(110)-oriented tetragonal ordered Hf0.8Zr0.2C surface (No. 87), 10.3 Å film
functional: DFT-PBEsol
surface energy: 2.96 J/m²

(010)-oriented monoclinic Sn2BiSbSe5 surface (No. 8), 8.8 Å film
functional: DFT-PBEsol
surface energy: 0.26 J/m²

(11-20)-oriented hexagonal Ta4CN3 surface (No. 187), 7.4 Å film
functional: DFT (r2SCAN)
surface energy: 3.21 J/m²

RuCo4Ni (Amm2), (110) surface, 5.3 Å film
functional: DFT (r2SCAN)
surface energy: 2.64 J/m²

(10-11)-oriented rhombohedral HfAuN surface (No. 166), 12.1 Å film
functional: r2SCAN+rVV10+SOC
remark: doubtful: it includes the strain energy of another functional's geometry
surface energy: 1.59 J/m²

Hf3Mo2Pd (Cmmm), (010) surface, 13.7 Å film
functional: TM
remark: doubtful: it includes the strain energy of another functional's geometry
surface energy: 2.88 J/m²

(11-20)-oriented rhombohedral Bi2AsS surface (No. 166), 8.0 Å film
functional: HSE12s+SOC
remark: doubtful: it includes the strain energy of another functional's geometry
surface energy: 0.26 J/m²

(010)-oriented monoclinic Sc2FeSi2 surface (No. 12), 7.9 Å film
functional: DFT-PBEsol
surface energy: 2.26 J/m²

(101)-oriented tetragonal Pt5Al surface (No. 123), 10.8 Å film
functional: DFT-PBEsol
surface energy: 1.86 J/m²

Nb3W2Mo4 (P-3m1), (10-10) surface, 3.9 Å film
functional: PET-MAD-S 1.6 (machine-learned potential)
surface energy: 3.09 J/m²

(100)-oriented tetragonal SrPd2ZnAl surface (No. 119), 6.3 Å film
functional: DFT (r2SCAN)
surface energy: 1.03 J/m²

Al2SiTe (I-42d), (110) surface, 10.5 Å film
functional: HISS
remark: doubtful: it includes the strain energy of another functional's geometry
surface energy: 0.78 J/m²